At the PBEsol level, neutral Li in an interstitial position (Liᵢ) in CsCrVCl₆ (cesium chromium vanadium chloride) (P312, no. 149) (27-site supercell) shows a net spin magnetisation per cell of 19 Bohr magnetons and a maximum spin magnetic moment on a single atom of 3.212 Bohr magnetons.

At the r2SCAN+rVV10 level, a Mn substitutional on Mo (MnMo) (next to 6 Al and 8 Mo) in intermetallic Mo₄Al₃ (I4/mmm, no. 139) (1/20 substitution) shows a density of states within about 0.4 eV of the Fermi energy of 0.507 states/eV per atom.

According to PBEsol, intermetallic IrCo₃Ni (R3m, no. 160) has an isotropic aggregate VS of 3.226 km/s and a Debye temperature from elastic constants of 474.9 K.

According to r²SCAN, the (010) surface of CsMgInAs2 (C2/m) (8.8 Å film) has a calculated energy gap of 0.9 eV.